Calculated properties

We ran LDA+U on Ga at the Os position (Ga_{Os}) in Rb2OsF2Br4 (C2/m, #12) (1 of 4 replaced) and found that its M_tot per cell is 7 Bohr magnetons and its largest atomic spin magnetic moment is 1.594 Bohr magnetons.